Simulation summary

Compound & Space group & System & Method & Remark & Ionization energy [eV] & observed \\
\hline
orthorhombic ordered AlP$_{0.5}$As$_{0.5}$ & Pmn2$_{1}$ & (100) surface plane, 7.9 Å film & HSEsol & - & 6.1 & - \\
NbN & I41md & (110) surface, 7.1 Å film & PBEsol & - & 2.8 & - \\
B3 AlAs & - & (110) surface plane, 10.0 Å film & PBE+D3 & - & 5.3 & AlAs (F-43m): ionisation energy = 6 eV \\
monoclinic Bi1 Sb1 Se1 Te2 & P2$_{1}$/m & 2D slab, 2 layers & PBEsol+D3(BJ) & - & 5.1 & - \\
trigonal Cd3 S1 Se1 Te1 & P3m1 & (11$\bar{2}$0) surface plane, 8.8 Å film & PBE & - & 5.6 & - \\
trigonal Ca1 Ga1 Ge1 H1 & P3m1 & (11$\bar{2}$0) surface plane, 8.3 Å film & PBE0@PBE & - & 4.6 & - \\
orthorhombic ordered Ga$_{0.8}$Al$_{0.2}$Sb & Imm2 & (100) surface plane, 6.6 Å film & r2SCAN & - & 4.9 & - \\
GeSi4 & C2/m & (100) surface, 11.3 Å film, hydrogen-capped & LDA & - & 4.9 & - \\
rhombohedral CrCl$_{3}$ & - & 2D slab, 2 layers & RPBE & - & 6.6 & - \\
rhombohedral Ag1 Br1 Ga1 N1 & R3m & (11$\bar{2}$0) surface plane, 8.3 Å film & r2SCAN & - & 6.4 & - \\
alpha-quartz SiO2 & P3121 & (0001) surface, 9.1 Å film & revTPSS & - & 8.4 & SiO2 (amorphous): ionisation energy = 9.4 eV \\
ε-InSe & P-6m2 & sheet, 2 layers & HSE06@PBE & - & 6.0 & - \\
MgGeO$_{3}$ ilmenite & - & (0001) surface plane, 9.3 Å film & LDA & - & 6.2 & - \\
SnSSe & - & sheet & PBE & doubtful & 6.4 & - \\
rutile MgF2 & P42/mnm & (110) surface, 9.8 Å film & HSE06@PBE & - & 10.6 & - \\
CdHgAsI & R3m & (11-20) surface, 4.4 Å film & LDA & - & 5.8 & - \\